DFT results

GGA-PBEsol predicts that ScAu$_{4}$ intermetallic (#87) has a wavenumber of the lowest-lying optical phonon at the Brillouin zone centre (negative if imaginary) of 78.04 cm^-1. MACE-MPA-0 (machine-learned potential) predicts that LaCo$_{2}$Ga$_{2}$ intermetallic (#139) has a wavenumber of the lowest-lying optical phonon at the Brillouin zone centre (negative if imaginary) of 86.79 cm^-1. GGA-PBEsol gives the scandium indium yttrium nitride Sc$_{3}$InY$_{2}$N$_{6}$ (#47) a wavenumber of the lowest-lying optical phonon at the Brillouin zone centre (negative if imaginary) of 47.80 cm^-1. SevenNet-0 (machine-learned potential) predicts that RuSr$_{2}$BO$_{6}$ (#225) (remark: not the ground state) has a wavenumber of the lowest-lying optical phonon at the Brillouin zone centre (negative if imaginary) of -690.4 cm^-1. MACE-MPA-0 (machine-learned potential) predicts that the scandium tin oxide Sc$_{4}$SnO$_{8}$ (#12) has a wavenumber of the lowest-lying optical phonon at the Brillouin zone centre (negative if imaginary) of 105.7 cm^-1. r2SCAN meta-GGA predicts that the lead magnesium sulfide Pb$_{3}$MgS$_{4}$ (#166) has a wavenumber of the lowest-lying optical phonon at the Brillouin zone centre (negative if imaginary) of 37.74 cm^-1, an average κ$_{L}$ at room temperature of 1.121 W/(m K), a lattice thermal conductivity perpendicular to the c axis at room temperature of 1.023 W/(m K), a c-axis component of the lattice thermal conductivity tensor at room temperature of 1.316 W/(m K) and a mean κ$_{lat}$ of the monoisotopic crystal at room temperature of 1.122 W/(m K). rev-vdW-DF2 gives Pt$_{3}$Mg intermetallic (#65) a wavenumber of the lowest-lying optical phonon at the Brillouin zone centre (negative if imaginary) of 74.88 cm^-1. r2SCAN meta-GGA predicts that Cd$_{4}$SSe$_{2}$Te (#160) (-1% (10$\bar{1}$0) biaxial strain) has a wavenumber of the lowest-lying optical phonon at the Brillouin zone centre (negative if imaginary) of 23.10 cm^-1.